TiNb3O6 (R-3), (10-11) surface / DFT-r2SCAN / surface formation energy: 0.92 J m-2